DFT-r2SCAN gives PbPuO5 [C2/c] a magnetic moment of 0.0 Bohr magnetons per atom.
r2SCAN+rVV10 predicts that TlCa2PuCl8 [P2/m] has a magnetic moment of 0.4 Bohr magnetons per atom.